DFT results

H interstitial near the amorphous La₂O₃/amorphous HfO₂ interface, depth of 0.7 Å in amorphous La₂O₃ from interface 1, 1 O neighbor(s) in charge state +1, 1 Hf and 2 La neighbor(s) in charge state -1 by r2SCAN (remark: one site in one model; shallow levels aren't counted; its depth differs with its charge) -> stable charge with the Fermi level at the VBM of amorphous La2O3 1 e, stable charge with the Fermi level at the CBM of amorphous La2O3 -1 e